Simulation summary

Calculations on AlH3 on Al/Ir-terminated IrAl(110) with rev-vdW-DF2 (remark: a bond is so stretched that an adsorbate may be little more than its pieces) yield a shortest Al-Ir distance (adsorbate Al, surface Ir) of 2.45 Å, a minimum Al(ads)-Al(surf) bond distance of 2.84 Å, a shortest H-Ir distance (adsorbate H, surface Ir) of 1.64 Å and a d(Al–H) in the adsorbate of 1.58 Å.